First-principles data

- In2Ga3Al2Sb7 (Imm2), neutral aluminum-on-antimony antisite (AlSb) (site 5 of 7), 28-atom cell, from the pure elements: DFT (PBEsol) (remark: doubtful) ΔE_f 1.5 eV
- Ga4Al2PAs5 (Pm), neutral aluminum vacancy (VAl) (site 2 of 2), 24-atom cell, from the pure elements: PET-OMat-S+D3(BJ) (machine-learned potential) ΔE_f 3.5 eV